DFT results

[HSE06] V_O + N near the interface of a-HfO2 on a-InGa3Zn2O8, z = 0.1 Å into amorphous HfO2, with z = 0 at interface 2 (remark: one site in one model; one charge is only metastable; the glass itself may hold the carrier; includes a wider rearrangement of the stack; this method missed its lab check): defect level (+1/0) above E_V of a-InGa3Zn2O8 = 3.13 eV
[HISS] Ga vacancy containing extra H near the interface of amorphous Al2O3 on amorphous InGa3Zn2O8, z = 2.2 Å into amorphous InGa3Zn2O8, with z = 0 at interface 1 (remark: one site in one model; a metastable level in HSE06; the defect moves or rebonds away from this site; includes a wider rearrangement of the stack; the same calculation in HSE06 missed its lab check): defect level (0/-1) above E_V of a-InGa3Zn2O8 = 2.53 eV